According to r2SCAN meta-GGA, Cd4SnSiO8 (P2/m) (remark: doubtful: the cell and its end members may not have kept one structure) has an enthalpy of mixing ΔH_mix from the Pbam end members Cd2SnO4 and Cd2SiO4 of 23.92 meV/atom.